DFT results

At the harmonic transition-state theory on rev-vdW-DF2 level, the reaction Ru(tmm)(CO)3* → Ru(CH2C(CH)CH2)(CO)3* + H* on Ru(10-11) (tmm: trimethylenemethane) (remark: this method missed its lab check on barriers) shows a log10 of the forward rate constant in s⁻¹ (200 °C) of 8.8, a log10 of the forward rate constant in s⁻¹ (300 °C) of 9.6, a log10 of the forward rate constant in s⁻¹ (400 °C) of 10.1, a log10 of the backward rate constant in s⁻¹ (300 °C, per site at unit coverages) of 1.6 and a log10 of the reaction probability per collision from the gas (300 °C) of 0.0.
According to harmonic transition-state theory on optB88-vdW//rev-vdW-DF2, Al(CH$_{3}$)$_{3}$(ads) → Al(CH$_{3}$)$_{2}$(ads) + CH$_{3}$(ads) on Al-terminated theta-CuAl$_{2}$(001) (remark: the same calculation in rev-vdW-DF2 missed its lab check on barriers) has a log10 of the forward rate constant in s⁻¹ (200 °C) of 9.0, a log10 of the forward rate constant in s⁻¹ (300 °C) of 9.4, a log10 of the forward rate constant in s⁻¹ (400 °C) of 9.7, a log10 of the backward rate constant in s⁻¹ (300 °C, per site at unit coverages) of 9.4 and a log10 of the reaction probability per collision from the gas (300 °C) of -0.1.
According to harmonic transition-state theory on optB88-vdW//rev-vdW-DF2, the reaction AlH2(MeCp)* → AlH2* + (MeCp)* on Al/Sc-terminated Al3Sc(111) (remark: the same calculation in rev-vdW-DF2 missed its lab check on barriers; DFT didn't follow the whole path) has a log10 of the forward rate constant in s⁻¹ (200 °C) of 10.6, a log10 of the forward rate constant in s⁻¹ (300 °C) of 10.9, a log10 of the forward rate constant in s⁻¹ (400 °C) of 11.2, a log10 of the backward rate constant in s⁻¹ (300 °C, per site at unit coverages) of 3.4 and a log10 of the reaction probability per collision from the gas (300 °C) of 0.0.
According to harmonic transition-state theory on RPBE//rev-vdW-DF2, the reaction cyclo[CH(SiH2)CHCHCHCH]* → (Cp)* + SiH2* on Sc/Si-terminated ScSi(010) (axes c < a < b) (remark: the program warned about an electronic state) has a log10 of the forward rate constant in s⁻¹ (200 °C) of 10.2, a log10 of the forward rate constant in s⁻¹ (300 °C) of 10.7, a log10 of the forward rate constant in s⁻¹ (400 °C) of 11.0 and a log10 of the backward rate constant in s⁻¹ (300 °C, per site at unit coverages) of 1.9.
According to harmonic transition-state theory on rev-vdW-DF2, the dissociation of adsorbed SiH into adsorbed H and adsorbed Si on the Si-terminated NiSi$_{2}$(111) surface (remark: this method missed its lab check on barriers; no saddle, and the path may rise further) has a log10 of the forward rate constant in s⁻¹ (200 °C) of 11.8, a log10 of the forward rate constant in s⁻¹ (300 °C) of 12.0, a log10 of the forward rate constant in s⁻¹ (400 °C) of 12.2 and a log10 of the backward rate constant in s⁻¹ (300 °C, per site at unit coverages) of 9.8.
According to harmonic transition-state theory on optB88-vdW//rev-vdW-DF2, the reaction SiHCl2* → SiCl2* + H* on Mo(110) (remark: the same calculation in rev-vdW-DF2 missed its lab check on barriers; further bonds break past the saddle) has a log10 of the forward rate constant in s⁻¹ (200 °C) of 12.5, a log10 of the forward rate constant in s⁻¹ (300 °C) of 12.7, a log10 of the forward rate constant in s⁻¹ (400 °C) of 12.8 and a log10 of the backward rate constant in s⁻¹ (300 °C, per site at unit coverages) of 10.8.
At the harmonic transition-state theory on RPBE//rev-vdW-DF2 level, the step in which adsorbed CH$_{2}$ and adsorbed O react to give adsorbed CH and adsorbed OH on Cu(111) shows a log10 of the forward rate constant in s⁻¹ (200 °C, per site at unit coverages) of 3.1, a log10 of the forward rate constant in s⁻¹ (300 °C, per site at unit coverages) of 4.8, a log10 of the forward rate constant in s⁻¹ (400 °C, per site at unit coverages) of 6.0 and a log10 of the backward rate constant in s⁻¹ (300 °C, per site at unit coverages) of 4.0.
According to harmonic transition-state theory on rev-vdW-DF2, the reaction Al(CH3CH(CH2)CH3)3Cl* → Al(CH3CH(CH2)CH3)3* + Cl* on Al/Ni-terminated NiAl(110) (remark: this method missed its lab check on barriers) has a log10 of the forward rate constant in s⁻¹ (200 °C) of 8.6, a log10 of the forward rate constant in s⁻¹ (300 °C) of 9.5, a log10 of the forward rate constant in s⁻¹ (400 °C) of 10.1 and a log10 of the backward rate constant in s⁻¹ (300 °C, per site at unit coverages) of 8.2.